Calculated properties

Lu₂CoB₆ in Pbam by r2SCAN meta-GGA → elastic stiffness C11 493 GPa, elastic stiffness C12 74.1 GPa, elastic stiffness C13 74.2 GPa, elastic stiffness C22 504 GPa, elastic stiffness C23 65.2 GPa, elastic stiffness C33 353 GPa